CuLaSrS3 (Pnma)
functional: r²SCAN
elastic stiffness C11: 124 GPa
elastic stiffness C12: 33.4 GPa
elastic stiffness C13: 50.4 GPa
elastic stiffness C22: 124 GPa
elastic stiffness C23: 47.1 GPa
elastic stiffness C33: 104 GPa